Simulation summary

r2SCAN+rVV10 run on shorted thin-film capacitor of wurtzite-structured Al₀.₆₇Sc₀.₃₃N(0001) with Ti-terminated TiN(111) as top and bottom electrodes, 8 cation planes thick, ordered alloy with zigzag chains of the rarer cation, rock-salt TiN strained to fit the film, abrupt single-domain model, with 1/3 N removed and 1/3 O added for each outermost cation at its top interface, polarized toward the top interface, at the interface that the polarization points away from (remark: not checked against measurements; the electrode is strained by up to 5.6%) finished: N_contacts/A for Sc(film)–Ti(electrode) = 14.5 per nm², closest Sc(film)···Ti(electrode) contact = 2.69 Å, average length of interfacial contacts between Sc atoms of the film and Ti atoms of the electrode = 3.18 Å